| Formula | Space group | Case | Functional | Remark | Result | lab value |
|---|---|---|---|---|---|---|
| Sn3GeSi6 | R3m, rhombohedral | +2.25% shear strain between [0001] and [11-20] | HSE06 | - | calculated smallest valence-to-conduction band gap at the same k-point 0.421 eV | - |
| PtRhFeV | Pmmm, orthorhombic | -0.5% uniaxial strain along [001] | r2SCAN | doubtful; without LO-TO splitting | maximum zone-center phonon frequency (no LO-TO splitting) 222 1/cm | - |
| AlNi6Zr | P4/mmm, tetragonal | at 4 GPa | HSE06 | without LO-TO splitting | maximum zone-center phonon frequency (no LO-TO splitting) 337 1/cm | - |
| Mn3Pt2 | P4/mmm | on the lattice of Mn3Ni2 | PET-OMat-S (machine-learned potential) | doubtful: it relaxed to a cell whose proportions differ from the given one's by over 8%; without LO-TO splitting | maximum zone-center phonon frequency (no LO-TO splitting) 324 1/cm | - |
| ZnNbF6 | P312 | at 15 GPa | PBEsol | - | lowest zone-center optical phonon frequency (negative if imaginary) 105.3 1/cm | - |
| ZrScP | P4/nmm, tetragonal | - | MS-PBEl | - | volume 19.2 Å³ per atom | - |
| ZnPdAgMg | F-43m, cubic | on the lattice of MgRhPdZn | LDA | - | density of electronic states g(E) within roughly 0.2 eV on either side of the Fermi level 0.307 states/eV per atom; average Fermi velocity 11.25 10⁵ m/s | - |
| Sr2AsBr | R-3m, rhombohedral | +2.4% biaxial strain in the (0001) plane | r2SCAN | - | strain component in the direction normal to (0001) -2.023 % | - |
| zircon-type LuPO4 | I41/amd, tetragonal | +3% uniaxial strain along [001] | sX-LDA | - | calculated E_gap 7.56 eV | unstrained LuPO4 (I41/amd): band gap = 8.3 eV |
| Be3SO2 | Cmc21 | - | SevenNet-l3i5 (machine-learned potential) | - | Voigt–Reuss–Hill shear modulus 87.68 GPa; Hill-averaged Young's modulus 218.2 GPa; highest Γ-point phonon frequency of the simulation cell 767.7 1/cm; ΔE_mix vs. P63mc BeO and P63mc BeS 198.5 meV/atom; Poisson's ratio (Voigt–Reuss–Hill average) 0.244; polycrystalline P-wave velocity 9.623 km/s | - |
| Ni3PtO6 | R3, rhombohedral | - | r2SCAN | - | volume 9.7 Å³ per atom | - |
| Ti3InN | Cmmm | - | r2SCAN | - | formation enthalpy -0.98 eV per atom | - |